Simulation summary

Si-H/NH-terminated β-Si3N4(0001) (6.0 and 6.0 nm⁻², respectively), reaction BuSH → SBu* + H* (by S-H scission, opening one of the surface's Si-N bonds; BuSH = butanethiol), 1.50 nm² cell, gas at 10 Pa by transition-state theory on r2SCAN+rVV10 (remark: this method missed its lab check on sticking probabilities; a lower path may exist; the product can fall back, so it assumes a further step that takes 1 s; with estimated vibrations) → log10 of the net rate per site in s⁻¹, ignoring competing reactions (150 °C) -21.2, log10 of the net rate per site in s⁻¹, ignoring competing reactions (250 °C) -19.8, log10 of the net rate per site in s⁻¹, ignoring competing reactions (350 °C) -18.9, log10 of the net rate per site in s⁻¹, ignoring competing reactions (450 °C) -18.2
a-SiO2 slab with 4.1 surface OH per nm², reaction O-H* + Hf(NEtMe)4 → O-Hf(NEtMe)3* + HNEtMe (Hf(NEtMe)4 = tetrakis(ethylmethylamido)hafnium) at a full inhibitor layer of bis(dimethylamino)dimethylsilane (bound by SiMe2(NMe2)2 + H* → SiC4H12N* + C2H7N; 2.1 per nm²), less one molecule per cell,, 1.45 nm² cell, gas at 10 Pa by transition-state theory on rev-vdW-DF2//r2SCAN+rVV10 (remark: not checked against measurements; one patch of a glass that a learned potential made; the reference layer relaxed to a lower form; the slab has a lower form; with estimated vibrations) → log10 of the net rate per site in s⁻¹, ignoring competing reactions (150 °C) 1.7, log10 of the net rate per site in s⁻¹, ignoring competing reactions (250 °C) 0.7, log10 of the net rate per site in s⁻¹, ignoring competing reactions (350 °C) 0.1